formula & symmetry & case & theory & remark & ²⁷Al Fermi contact coupling A_iso [MHz] & axial part b of the aluminum-27 hyperfine interaction (A∥ = A_iso + 2b) [MHz] \\
\hline
wurtzite aluminium nitride & P6_3mc, No. 186 & Al-site Sr (Sr_Al), charge 0, spin 1/2, about Cs symmetry, nucleus: Al with 4 N at 1.87 to 1.90 Å, 3.2 Å from the atom with the most spin, mean of 2 alike & PBEsol on HSE06 geometries & the isotropic part lacks core polarization & 0.81 & 0.41 \\
alpha-aluminium oxide & - & Al-site Ca (Ca_Al), charge +2, spin 3/2, about C3 symmetry, nucleus: Al with 6 O at 1.82 to 1.99 Å, 3.25 Å from the atom with the most spin, mean of 3 alike & DD-PBE0 on HSE06 geometries & the ground state is unsure; the isotropic part lacks core polarization & -4.00 & 0.27 \\